{"formula": "FeCoSb4", "sg": "P2/m", "xc": "r2SCAN meta-GGA", "elastic tensor component C11 [GPa]": 202, "elastic tensor component C12 [GPa]": 79.9, "elastic tensor component C13 [GPa]": 46.8, "elastic tensor component C22 [GPa]": 119, "elastic tensor component C23 [GPa]": 22.5, "elastic tensor component C33 [GPa]": 229}
{"formula": "Fe5(PO4)4", "sg": "P-1", "xc": "r2SCAN+U", "elastic tensor component C45 [GPa]": 8.8, "elastic tensor component C46 [GPa]": 0.2, "elastic tensor component C56 [GPa]": 4.8}
{"formula": "K4BaV6O18", "sg": "R3c", "xc": "r2SCAN meta-GGA", "elastic tensor component C11 [GPa]": 54.1, "elastic tensor component C12 [GPa]": 18.1, "elastic tensor component C13 [GPa]": 16.9, "elastic tensor component C33 [GPa]": 43.1, "elastic tensor component C44 [GPa]": 13.0, "elastic tensor component C14 [GPa]": -1.0}
{"formula": "NaI3O8", "sg": "P-4", "xc": "r2SCAN meta-GGA", "elastic tensor component C11 [GPa]": 37.9, "elastic tensor component C12 [GPa]": 9.6, "elastic tensor component C13 [GPa]": 10.0, "elastic tensor component C33 [GPa]": 35.6, "elastic tensor component C44 [GPa]": 8.3, "elastic tensor component C66 [GPa]": 17.4}